First-principles data

Formula & System & Method & Remark & Mean distance from S to 4 Ga neighbours (for the defect's S, 64-site cell, one k-point) [Å] & Net spin moment [μB] \\
\hline
GaAs & gallium on the arsenic site paired with sulfur on the arsenic site, Cs-symmetric defect, net charge +1 & r2SCAN & the ground state's spin is unsure & 2.471 & 2 \\